Simulation summary

Within WC, Ba substituting for Sr (site 2 of 2) in Sr2ZnAl3 (Cm) (1 in 8) (remark: doubtful: it includes the strain energy of another functional's geometry) is found to have a substitutional energy of 0.14 eV.
Within HSE06, Ru-site Au (next to 7 Al, 6 Ru and 1 Ta) in Al$_{5}$Ru$_{6}$Ta (C2/m) (sublattice concentration 1/18) (remark: doubtful: it includes the strain energy of another functional's geometry) is found to have a substitutional energy of -0.29 eV.